r2SCAN gives YZr4Ru5 in P4/mmm a shear modulus of 81 GPa and a Young's modulus of 210 GPa. PBEsol predicts that the (101) face of WMoB in No. 69 has a vacuum work function of 4.17 eV. HSE06 gives AgZnInS3 in Cm a calculated direct gap E_g^dir of 1.58 eV. r2SCAN gives Y2TeO6 in P212121 a shear modulus of 68 GPa and a Young's modulus of 175 GPa. r2SCAN+U gives BiNiO4 in I41md a site magnetic moment (max.) of 1.17 μB, a spontaneous magnetization of 0.17 T and a lowest energy among non-FM spin configurations, referenced to FM of 39 meV per magnetic atom. r2SCAN+U gives the (010) face of LiNiAsO4 in No. 74 a surface energy σ of 1.16 J m-2. r2SCAN+rVV10 predicts that Zn3SbI2Cl in No. 6 has a V/N of 30.9 A^3/atom. Boltzmann equation in r2SCAN, with Al's mass set to 69.7 predicts that CuAlSeS in No. 24 (temperature: 300, mass of: Al, mass: 69.7) has a share of κ_lat due to interband phonon tunnelling at 300 K (r2SCAN, Boltzmann equation, mass substitution on one element) of 2.09 %, a relative weight of four-phonon processes in the scattering of heat-conducting phonons at 300 K after changing the mass of one atomic species (r2SCAN Boltzmann transport) of 14.0 %, a Λ_50 at 300 K (phonon BTE, r2SCAN, mass of one element changed) of 150.0 nm, a κ_L along a at 300 K (BTE, r2SCAN, one element's mass modified) of 6.25 W m-1 K-1, a κ_l,b (300 K, BTE, r2SCAN, mass substitution on one element) of 5.73 W m-1 K-1 and a c-axis lattice thermal conductivity at 300 K from the Boltzmann transport equation in r2SCAN with the atomic mass of one element altered of 6.23 W m-1 K-1.